Computed values

When a neutral rhodium vacancy (site 3 of 3) in Rh₄Sn₅ (Fmmm, #69) (Rh-rich case, periodic cell with 36 atoms) is calculated with HSE06 (remark: doubtful: it includes the strain energy of another functional's geometry), the formation enthalpy is 1.8 eV.

When a neutral H interstitial in HgZn7S8 (Cm) (32-atom cell, from the pure elements) is calculated with GGA-PBEsol, the formation enthalpy is 1.5 eV.

We ran PET-OMat-S (machine-learned potential) on a neutral aluminum-on-arsenic antisite in In₃AlP₂As₂ (C2, #5) (32-atom supercell, referenced to the pure elements) and found that its formation enthalpy is 2.5 eV.

When a neutral native silicon interstitial in V₂SiN₂S₂ (P-6m2, #187) (28-atom supercell, referenced to the pure elements) is calculated with PET-OMat-S (machine-learned potential), the formation enthalpy is 6.3 eV.

When a neutral palladium-on-nickel antisite in Pd₃Ni (P4/mmm, #123) (Pd-rich case, periodic cell with 32 atoms) is calculated with r²SCAN, the formation enthalpy is 0.2 eV.

We ran HSE06 on a neutral indium vacancy in MgSc₂Au₄In (R-3m, #166) (32-atom supercell, referenced to the pure elements) (remark: doubtful: it includes the strain energy of another functional's geometry) and found that its formation enthalpy is 1.9 eV.

When a neutral Zn vacancy (site 2 of 3) in Be3CdZn3S7 (R3m) (42-atom cell, from the pure elements) is calculated with r²SCAN+D4 (remark: doubtful: it includes the strain energy of another functional's geometry), the formation enthalpy is 4.4 eV.

We ran r²SCAN on a neutral copper-on-iridium antisite (next to 8 Al, 3 Cu and 3 Ir) in IrNi₂CuAl₄ (Pmm2, #25) (32-atom supercell, referenced to the pure elements) and found that its formation enthalpy is 1.5 eV.